compound	symmetry	method	remark	net magnetization [Bohr magnetons per atom]
Fr2KSb	Pmn2_1, #31	r2SCAN+rVV10	-	0.00
NbVN2	P63/mmc	DFT (r2SCAN)	the magnetic order is undecided	0.00